DFT results

Calculations on SnTiMg5Sr2K2Sb6TeO30 in #143 with r²SCAN yield a density of 4.97 g/cm³, an energy above competing phases of 27 meV/atom and a cohesive energy of 4.77 eV/atom.
With r2SCAN+U, we obtain for WO3 (tungsten oxide) in #14 a density of 5.81 g/cm³. Experimentally, WO3 (triclinic, P-1) has a density of 7.16 g/cm³.
Calculations on CaSe (calcium selenide) in #194 with r²SCAN yield a density of 3.75 g/cm³, an energy above competing phases of 77 meV/atom and a cohesive energy of 4.55 eV/atom. As measured, CaSe (Fm-3m) has a density of 3.8 g/cm³ and a cohesive energy of 776 kJ/mol, or 4.02 eV per atom (heats of formation).
Calculations on Cu2AlS3 (copper aluminum sulfide) in #9 with r²SCAN yield a density of 3.83 g/cm³, an energy above competing phases of -2 meV/atom, a cohesive energy of 4.12 eV/atom and a states at Fermi level of 0.56 per eV per atom.
Calculations on In3ScCu4Si4S16 in #81 with r²SCAN yield a density of 3.44 g/cm³, an energy above competing phases of 25 meV/atom and a cohesive energy of 4.11 eV/atom.
Calculations on ScRe4Ge2 (scandium rhenium germanide) in #136 with r²SCAN yield a density of 13.83 g/cm³, a cohesive energy of 6.12 eV/atom and a states at Fermi level of 0.461 per eV per atom.
Calculations on DyCuO2 (dysprosium copper oxide) in #166 with HSE yield a density of 6.97 g/cm³ and an energy above competing phases of -11 meV/atom.
Calculations on Ba6Ti4O15 in #129 with r2SCAN+rVV10 yield a density of 5.99 g/cm³, an energy above competing phases of 13 meV/atom and a cohesive energy of 6.31 eV/atom.
With r2SCAN+U, we obtain for o-MnHoO3 a density of 7.94 g/cm³ and an energy above competing phases of 12 meV/atom.
Calculations on anti-bixbyite Mg3N2 with r²SCAN yield a density of 2.74 g/cm³, an energy above competing phases of -366 meV/atom and a cohesive energy of 3.86 eV/atom. Experiment gives it a density of 2.71 g/cm³ (body-centred cubic) and a cohesive energy of 442.96 kcal/mol (enthalpy of atomisation at 298.15 K).
With r²SCAN, we obtain for ScCo2P2 (scandium cobalt phosphide) in #139 a density of 5.90 g/cm³, an energy above competing phases of 10 meV/atom, a cohesive energy of 5.02 eV/atom and a states at Fermi level of 0.33 per eV per atom.
Calculations on intermetallic FeGa in #12 with r²SCAN yield a density of 8.03 g/cm³, a cohesive energy of 3.80 eV/atom and a states at Fermi level of 0.344 per eV per atom.